Computed values

Mg3CdTe4 in P-4m2
functional: r²SCAN
Frohlich binding (hole): 34 meV
Frohlich binding (electron): 16 meV

CuMg2InS4 in No. 121
functional: r²SCAN
Frohlich binding (hole): 67 meV
Frohlich binding (electron): 22 meV

IrSb3 in Im-3
functional: r²SCAN
Frohlich binding (hole): 1 meV
Frohlich binding (electron): 2 meV

Li2HfF6 in No. 162
functional: r²SCAN
Frohlich binding (hole): 716 meV
Frohlich binding (electron): 713 meV

CuAl5Se8 in C2
functional: r²SCAN
Frohlich binding (hole): 52 meV
Frohlich binding (electron): 20 meV

Zn2SnO4 in No. 91
functional: r²SCAN
Frohlich binding (hole): 272 meV
Frohlich binding (electron): 72 meV

MgCdSn2As4 in I-4
functional: r²SCAN
Frohlich binding (hole): 5 meV
Frohlich binding (electron): 2 meV

LiSr3TaO6 in No. 167
functional: r²SCAN
Frohlich binding (hole): 379 meV
Frohlich binding (electron): 223 meV